We ran r2SCAN+rVV10 with HSE06 band edges on lithium substituting for strontium (Li_Sr) in SrAu2S2 (I41/amd, no. 141) (at the allowed chemical potentials that minimize its formation energy) and found that its formation energy (charge 0, Fermi level at VBM) is 1.48 eV and its formation energy (charge -1, Fermi level at VBM) is 1.53 eV.

We ran r²SCAN on the (001) surface plane of Sr2PdAuIn4 (Amm2, no. 38) (top layer half a layer of Sr, then 2 In and Au) and found that its work function φ is 3.30 eV.

We ran r²SCAN on chromium diffusing interstitially in zinc-blende ZnTe (F-43m, no. 216) (q=0, unpaired electrons: 4) (remark: The search reached its limit of time before it had tried every likely hop, so a lower path is likelier than usual; In r2SCAN, at the highest saddle, a mostly filled level lies 0.15 eV above the host's conduction edge, so with that method's gap the defect may not hold this charge there; The lowest form's or the saddle's largest moves, in the smaller cell and then in HSE06, add up to over 0.8 Å, so HSE06's value is less sure) and found that its energy barrier for three-dimensional migration is 0.80 eV.

When silicon substituting for aluminum (Si_Al) in Cu2InAlSe4 (I-4, no. 82) is calculated with r2SCAN with HSE06 band edges, the E(+/0) - E_VBM is 1.45 eV and the E_CBM - E(+/0) is 0.01 eV.

When the (010) surface of NaHF2 (Pnnm) (ending in F over NaH, from the bulk band edges) is calculated with r²SCAN, the IP is 9.23 eV.

We ran r2SCAN+rVV10 on the (010) surface plane of C4H14CdCl4N2 (P21/c, no. 14) (top layer Cl, then H) and found that its direction-averaged surface stress (tensile positive) is 0.0 N/m.

When titanium substituting for tantalum (Ti_Ta) in monoclinic Ba2BiTaO6 is calculated with r2SCAN with HSE06 band edges (remark: The perfect crystal gains by a distortion that a defect or a carrier set off in another calculation, so it is probably unstable at 0 K, and these numbers are for the undistorted form), the E(-/2-) - E_VBM is 3.20 eV and the E_CBM - E(-/2-) is 0.34 eV.

We ran r²SCAN on the (0001) surface plane of Ca2LaCu6 (P6/mmm, no. 191) (top layer half a layer of Ca2La, then 6 Cu) and found that its direction-averaged surface stress (tensile positive) is 0.5 N/m.

When the (111) surface plane of tavorite-type vanadium fluorophosphate (top layer OF, then F (out of OF) and PO, from the bulk band edges) is calculated with HSE06, the electron affinity is 7.35 eV.

We ran r2SCAN+rVV10 on a random solid solution of AgAlTe1.25S0.75 (I-42d, no. 122) and found that its average Ag–Te nearest-neighbor distance is 2.78 Å, its average Ag–S nearest-neighbor distance is 2.59 Å, its average Al–Te nearest-neighbor distance is 2.60 Å and its average Al–S nearest-neighbor distance is 2.29 Å.

We ran r²SCAN on the (101) surface plane of ordered Ba0.5Ca0.5O (Pnma, no. 62) (top layer Ba, then O and Ba) and found that its surface energy σ is 1.11 J m-2.

We ran r2SCAN on a learned potential's paths on copper diffusing interstitially in η′-Cu6Sn5 (path: the easiest) and found that its migration energy ΔE_m is 1.20 eV.